DFT results

DD-PBE0 on HSE06 geometries gives the Ca-Zn pair (Ca_Al–Zn_Al) in α-Al2O3 (charge -1, spin 1/2, about C1 symmetry, nucleus: Al with 6 O at 1.82 to 1.97 Å, 1.97 Å from the atom with the most spin) a quadrupole coupling constant CQ(²⁷Al) of 3.54 MHz and an integrated spin magnetization in the atom's Voronoi volume of -0.009 electrons. r²SCAN on HSE06 geometries gives the Ti-H pair (Ti_Al–H_i) in wurtzite AlN (charge -1, spin 1/2, about Cs symmetry, nucleus: Al with 4 N at 1.85 to 1.91 Å, 3.25 Å from the atom with the most spin, mean of 2 alike) a quadrupole coupling constant CQ(²⁷Al) of -3.28 MHz and an integrated spin magnetization in the atom's Voronoi volume of 0.004 electrons.